Compound & Symmetry & Theory & Average nearest-neighbor distance at the 6-coordinate Zr site [Å] \\
\hline
Pt2S8SnZr & C2/m & GGA-PBE & 2.586 \\
O8SiZr3 & C2/m & GGA-PBE & 2.111 \\